cubic CsSnI3 [Pm-3m], -2.4% biaxial strain in the (111) plane, other dimensions held by DFT-PBEsol (remark: doubtful) → energy relative to the unstrained cell 6.496 meV/atom
orthorhombic InGaAsSb [Pmm2, no. 25], biaxially strained by +0.75% in the (001) plane by PET-OMAD-S (machine-learned potential) → lowest optical phonon at the zone centre (negative if imaginary) 51.43 cm⁻¹
orthorhombic Ta3Nb3Si4 [Amm2, no. 38] by MACE-MPA-0 (machine-learned potential) → lowest optical phonon at the zone centre (negative if imaginary) 90.54 cm⁻¹
pyrochlore Bi2Sn2O7 by PBE0 → calculated band gap 4.55 eV [experiment: Bi2Sn2O7 (phase not stated): optical gap 2.75 eV (Tauc plot, hydrothermal powder, UV-vis diffuse reflectance)]
tetragonal MnCo3PtNi3 [P-4m2, no. 115] by DFT-PBEsol → energy of formation 0.01 eV per atom
Heusler ZrCo2Sn [Fm-3m] by DFT (LDA) (remark: doubtful: the smearing may have much effect on the result) → density of states within about 0.2 eV of the Fermi level 0.839 states/eV per atom, mean Fermi velocity 2.150 10⁵ m/s, spin polarisation near the Fermi level -22.74 %, largest spin moment on one atom 0.828 μB
rhombohedral Li2TaNbO6 [R-3, no. 148], uniaxially strained by +1.5% along [1-100] by DFT-PBE → energy relative to the unstrained cell 1.473 meV/atom, uniaxial stress, positive in tension 3.174 GPa
Sn2ZrTiO6 [Fm-3m] by hybrid DFT (HSE06) → calculated smallest direct gap 2.693 eV
M'-YTaO4 [P2/c], +1% uniaxial strain along [010] by DFT-PBE → hole mass (harmonic mean over directions) 2.250 m_e, energy relative to the unstrained cell 0.271 meV/atom, uniaxial stress, positive in tension 0.941 GPa
ZrN [P63/mmc], +1.6% biaxial strain in the (0001) plane by DFT (r2SCAN) → lowest optical phonon at the zone centre (negative if imaginary) 166.2 cm⁻¹
monoclinic CuCo2BiO4 [C2/m, no. 12], at p = 10 GPa by MACE-MPA-0 (machine-learned potential) → volume 11.2 Å³ per atom
HfN [P63/mmc] by RPBE → density of states within about 0.2 eV of the Fermi level 0.255 states/eV per atom
orthorhombic W2MoReS8 [Pmm2, no. 25], (010) biaxial strain, ε∥ = +1.5%, ε⊥ = 0 by DFT-PBE → calculated band gap 0.00 eV
rhombohedral TiHf3C3N [R3m, no. 160], biaxially strained by +1% in the (0001) plane by MACE-MPA-0 (machine-learned potential) → volume 12.0 Å³ per atom
monoclinic Li4NbAu3O8 [C2/m, no. 12] by DFT-PBEsol → energy of formation -1.26 eV per atom
orthorhombic La2Co9Al16 [Immm, no. 71] by DFT-PBE → largest spin moment on one atom 0.000 μB
tetragonal NiGaSn [I4mm, no. 107] by PET-OMat-S (machine-learned potential) (remark: without LO-TO splitting) → top optical phonon 158 cm⁻¹
orthorhombic Ba2SrTi3O9 [Cmmm, no. 65], biaxially strained by +1.5% in the (001) plane by DFT-PBEsol → mean electron mass 0.58 electron masses
monoclinic TlCu7O4 [C2/m, no. 12] by DFT (r2SCAN) → hole mass (harmonic mean over directions) 0.481 m_e
Si3C2Ge [I-4m2] by DFT-PBE → volume 13.4 Å³ per atom
InGa2Al2As5 [R3m] by DFT-PBEsol → energy of formation -0.32 eV per atom
monoclinic Li4Mg [C2/m, no. 12], biaxially strained by -1.5% in the (001) plane by DFT-PBEsol → volume 19.7 Å³ per atom
trigonal Zn2SSe [P3m1, no. 156] by GLLB-SC → calculated smallest direct gap 2.913 eV
orthorhombic InAgO [Cmme, no. 67] by DFT (LDA) → density of states within about 0.4 eV of the Fermi level 0.134 states/eV per atom
In2AlBAs4 [Cm] by PET-OMAD-S (machine-learned potential) → shear modulus (Hill average) 32.83 GPa, Young's modulus (Hill average) 84.66 GPa, Poisson's ratio (Hill average) 0.289, Vickers hardness (empirical estimate) 4.957 GPa, longitudinal speed of sound in a polycrystal 4.628 km/s, transverse speed of sound in a polycrystal 2.519 km/s
trigonal MgHg3Zn2O6 [P3m1, no. 156] by DFT-PBEsol (remark: doubtful: it includes the strain energy of another functional's geometry) → energy of formation -0.99 eV per atom
cubic LiOsCa2O6 [Fm-3m, no. 225] by MACE-MPA-0 (machine-learned potential) → bulk modulus 97 GPa
monoclinic MnGeSSe [Pm, no. 6] by rev-vdW-DF2 → density of states within about 0.2 eV of the Fermi level 0.240 states/eV per atom, spin polarisation near the Fermi level 5.94 %, largest spin moment on one atom 4.282 μB
In3Na5O4 [Pmm2], +1% uniaxial strain along [010], other dimensions held by DFT (r2SCAN) (remark: doubtful) → density of states within about 0.4 eV of the Fermi level 0.118 states/eV per atom
rhombohedral InGaS2 [R3m, no. 160] by PBEsol+D3(BJ) → volume 22.5 Å³ per atom
rhombohedral Mg3Cu2O5 [R-3m, no. 166] by DFT-PBEsol → volume 9.3 Å³ per atom
orthorhombic PbGeS2 [Pmc21, no. 26], -1.5% strain along [100], no Poisson relaxation by optB88-vdW → calculated smallest direct gap 1.377 eV